compound & space group & method & result & measured \\
\hline
Fe$_{3}$As & Cmcm & r2SCAN meta-GGA & crystal density 7.75 g/cm3; energy relative to competing phases 26 meV atom⁻¹; crystal binding energy relative to isolated atoms 4.25 eV/atom; total density of states (TDOS) at E$_{F}$ 0.45 per eV per atom & - \\
IrPS & Pca2$_{1}$ & r²SCAN+rVV10 & crystal density 9.37 g/cm3; energy relative to competing phases -220 meV atom⁻¹; crystal binding energy relative to isolated atoms 5.64 eV/atom & IrPS (pyrite type): density 9.4 g/cm³ (298 K, X-ray density) \\